DFT results

When Mn9CoPt2 (P-3m1) is calculated with HISS (remark: not the ground state; doubtful: it includes the strain energy of another functional's geometry), the energy of mixing from Mn3Co and Mn3Pt in the Pm-3m structure is 92.72 meV/atom.